Calculated properties

r²SCAN+D4 gives LaSeO$_{3}$F in P-1 (-3% axial strain in the [001] direction) an orientationally averaged electronic relative permittivity ε$_{r}$,∞ of 2.885 and a directionally averaged long-wavelength refractive index of 1.699.

DFT-PBEsol gives Zn$_{6}$CdSe$_{7}$ in R3m (remark: doubtful) an orientationally averaged electronic relative permittivity ε$_{r}$,∞ of 7.590, a mean κ$_{lat}$ (T = 300 K) of 7.310 W/(m·K), a κ$_{lat}$ ⊥ c at 300 K of 7.989 W/(m·K), a κ$_{ph}$ ∥ c at 300 K of 5.953 W/(m·K), an isotopically pure lattice thermal conductivity κ$_{pure}$ at 300 K, averaged over x, y and z of 7.557 W/(m·K) and a directionally averaged long-wavelength refractive index of 2.755.

r²SCAN+D3(BJ)-ATM gives BaSrLaNbO6 in Cm an orientationally averaged electronic relative permittivity ε$_{r}$,∞ of 4.404 and a directionally averaged long-wavelength refractive index of 2.099.

DFT-PBEsol gives Cs$_{2}$SiH$_{6}$ in Fm-3m an orientationally averaged electronic relative permittivity ε$_{r}$,∞ of 3.346, a directionally averaged long-wavelength refractive index of 1.829 and a n$_{e}$ − n$_{o}$ of 0.000.

EV93 gives SrLi$_{2}$GeSe$_{2}$S$_{2}$ in Fmm2 an orientationally averaged electronic relative permittivity ε$_{r}$,∞ of 4.894 and a directionally averaged long-wavelength refractive index of 2.212.

DFT-PBEsol predicts that wurtzite-stannite ZnAg$_{2}$SiS$_{4}$ has an orientationally averaged electronic relative permittivity ε$_{r}$,∞ of 6.811 and a directionally averaged long-wavelength refractive index of 2.610.

AK13 gives AlIn$_{3}$P$_{2}$Sb$_{2}$ in Cmm2 (remark: doubtful) an orientationally averaged electronic relative permittivity ε$_{r}$,∞ of 9.823 and a directionally averaged long-wavelength refractive index of 3.134.

DFT-PBEsol predicts that BiAuRbCs in Ama2 (fixed CsKAuBi cell) (remark: doubtful) has an orientationally averaged electronic relative permittivity ε$_{r}$,∞ of 8.537 and a directionally averaged long-wavelength refractive index of 2.922.